DFT results

## α-MgCl2 (space group R-3m), +3.6% shear strain between [1-100] and [11-20]
optPBE-vdW results
remark: without LO-TO splitting
ω_max(Γ): 339 1/cm

## Cs₂SrCaH₆ (space group Fm3̄m)
HSE06 results
remark: without LO-TO splitting
ω_max(Γ): 1243 1/cm